Computed values

compound; space group; system; method; remark; result
carbon dioxide (CO₂); P4₂/mnm; -; revTPSS; doubtful; hole conductivity effective mass (directional harmonic mean) 3.730 m_0
MoRh₆Sn; P4/mmm; +2% biaxial strain in (001), no Poisson relaxation; DFT-PBEsol; -; theoretical VBM–CBM gap 0.00 eV
WAlCu; I4mm; -; AM05; -; mean atomic volume 13.8 Å^3/atom
Cd2PtO4; Cmmm; -; DFT (r2SCAN); without LO-TO splitting; top zone-centre optical mode 554 1/cm